DFT results

[GGA-PBEsol] YZr₄N₆ in Cmcm, isolated Ag impurity: solution energy of Ag on the Y site = 2.49 eV, E_sol(Ag_Y) at the solubility limit = 2.49 eV, Ag_Y defect relaxation volume ΔV_rel = 2.2 Å³